{"compound": "HfRh2Sb2Zr", "space_group": "R3m", "method": "r²SCAN", "remark": "signs depend on the cell's orientation", "second-harmonic coefficient (d33) [pm/V]": -62.1, "second-harmonic coefficient (d22) [pm/V]": 43.3, "second-harmonic coefficient (d31) [pm/V]": 30.5}
{"compound": "MgO4Ru", "space_group": "P2/c", "system": "600 K", "method": "r²SCAN", "median free path (heat carriers) [nm]": 9.5, "median speed (heat carriers) [km/s]": 3.3, "median lifetime (heat carriers) [ps]": 2.6}